{"compound": "Mo₂LaCaO₈", "space_group": "I-4, tetragonal", "method": "r²SCAN+U and HSE06", "largest longitudinal e [C/m²]": 0.25, "size of hydrostatic d [pC/N]": 0.0, "largest thickness coupling k2 [%]": 0.4, "largest shear thickness coupling k2 [%]": 5.1, "largest clamped film e31f [C/m²]": 0.98, "largest harvesting figure [GPa]": 7.2}
{"compound": "BaAl₂P₄O₁₄", "space_group": "P-1, triclinic", "method": "r²SCAN", "isochoric specific heat at 298 K [J/(g K)]": 0.598}
{"compound": "Hg3TeSe2", "space_group": "Cc", "method": "HSE06+SOC", "undoped carriers of each sign (300 K) [per cm³]": 1.3e+18, "undoped carriers of each sign (600 K) [per cm³]": 4.5e+18, "undoped carriers of each sign (900 K) [per cm³]": 9.6e+18}
{"compound": "Bi3InO6", "space_group": "R-3", "method": "r²SCAN", "strongest infrared line [cm-1]": 294, "strongest infrared line's intensity [km/mol]": 2750, "total infrared intensity [km/mol]": 9258, "highest polar longitudinal frequency [cm-1]": 607}
{"compound": "YCe₃La₄N₈", "space_group": "R-3m, rhombohedral", "method": "r²SCAN", "vibrational free energy (50 K) [meV/atom]": 38, "vibrational free energy (100 K) [meV/atom]": 36, "vibrational free energy (200 K) [meV/atom]": 21, "vibrational free energy (298 K) [meV/atom]": -4, "vibrational free energy (600 K) [meV/atom]": -123, "vibrational free energy (1000 K) [meV/atom]": -338}
{"compound": "MnSr₂SbO₆", "space_group": "I4/m, tetragonal", "method": "r²SCAN+U", "mean phonon frequency (Sr) [cm-1]": 134, "mean phonon frequency (Mn) [cm-1]": 280, "mean phonon frequency (Sb) [cm-1]": 248, "mean phonon frequency (O) [cm-1]": 401}
{"compound": "BaSiTe₃", "space_group": "P-1, triclinic", "method": "HSE06+SOC", "undoped carriers of each sign (900 K) [per cm³]": 2.7e+16}
{"compound": "Cu2HgO4", "space_group": "I41/a", "method": "r²SCAN", "electronic permittivity": 11.1, "ionic permittivity": 4.75, "refractive index": 3.34, "birefringence": 0.751, "reflectance below the gap": 0.290, "electronic polarisability [Å³ per formula unit]": 14.3}
{"compound": "NaBa2O", "space_group": "Cmme", "method": "r²SCAN", "resistivity at 300 K (a) [μΩ cm]": 24, "resistivity at 300 K (b) [μΩ cm]": 21, "resistivity at 300 K (c) [μΩ cm]": 36}
{"compound": "CaThBr6", "space_group": "Pmma", "system": "electrons", "method": "HSE06+SOC", "Seebeck coefficient at 300 K (doping 1e+18 per cm³) [μV/K]": -571, "Seebeck coefficient at 300 K (doping 1e+19 per cm³) [μV/K]": -372, "Seebeck coefficient at 300 K (doping 1e+20 per cm³) [μV/K]": -175, "Seebeck coefficient at 300 K (doping 1e+21 per cm³) [μV/K]": -19}
{"compound": "NbSe₂Br₂", "space_group": "P-1, triclinic", "system": "electron carriers", "method": "r²SCAN+SOC", "remark": "The undoped crystal's own electrons and holes change the coefficient by 10 μV/K or more up to 10¹⁸ per cm³ at 900 K, and the second set's often at heavier doping and lower temperature too. Those values hang on the gap, and on giving electrons and holes the same relaxation time. r2SCAN usually makes a gap too narrow. HSE06 gives these bands a gap of 1.84 eV", "Seebeck coefficient at 600 K (doping 1e+18 per cm³) [μV/K]": -700, "Seebeck coefficient at 600 K (doping 1e+19 per cm³) [μV/K]": -502, "Seebeck coefficient at 600 K (doping 1e+20 per cm³) [μV/K]": -305, "Seebeck coefficient at 600 K (doping 1e+21 per cm³) [μV/K]": -122}
{"compound": "RhF3", "space_group": "R-3c", "system": "at 300 K", "method": "r²SCAN", "lattice thermal conductivity (a) [W/(m K)]": 22, "lattice thermal conductivity (b) [W/(m K)]": 22, "lattice thermal conductivity (c) [W/(m K)]": 35}
{"compound": "protoenstatite (magnesium metasilicate)", "system": "at T = 300 K", "measured": "MgSiO3 (enstatite, Pbca): thermal conductivity = 4.34 W/(m K) (293 K)", "method": "r²SCAN", "lattice thermal conductivity (a) [W/(m K)]": 3.3, "lattice thermal conductivity (b) [W/(m K)]": 3.8, "lattice thermal conductivity (c) [W/(m K)]": 8.8}
{"compound": "AlInCu₂Se₂S₂", "space_group": "P1, triclinic", "method": "r²SCAN+SOC", "remark": "The undoped crystal's own electrons and holes change the coefficient by 10 μV/K or more up to 10¹⁸ per cm³ at 900 K, and the second set's often at heavier doping and lower temperature too. Those values hang on the gap, and on giving electrons and holes the same relaxation time. r2SCAN usually makes a gap too narrow. HSE06 gives these bands a gap of 1.71 eV", "undoped conductivity over relaxation time (600 K) [×10¹⁸ per Ω m s]": 0.00081, "undoped conductivity over relaxation time (900 K) [×10¹⁸ per Ω m s]": 0.030}
{"compound": "BiAgCa", "space_group": "P6₃mc, hexagonal", "system": "electron carriers", "method": "r²SCAN+SOC", "remark": "The undoped crystal's own electrons and holes change the coefficient by 10 μV/K or more up to 10²⁰ per cm³ at 300 K, up to 10²⁰ at 600 K and up to 10²¹ at 900 K, and the second set's often at heavier doping and lower temperature too. Those values hang on the overlap, and on giving electrons and holes the same relaxation time. r2SCAN can close a real gap. HSE06 gives these bands no gap", "Seebeck coefficient at 900 K (doping 1e+18 per cm³) [μV/K]": -71, "Seebeck coefficient at 900 K (doping 1e+19 per cm³) [μV/K]": -75, "Seebeck coefficient at 900 K (doping 1e+20 per cm³) [μV/K]": -106, "Seebeck coefficient at 900 K (doping 1e+21 per cm³) [μV/K]": -121}
{"compound": "MgCuP₄O₁₂", "space_group": "C2/c, monoclinic", "system": "at T = 600 K", "method": "r²SCAN", "frequency below which heat is carried in 100 nm grains (50%) [cm-1]": 63, "frequency below which heat is carried in 100 nm grains (90%) [cm-1]": 493}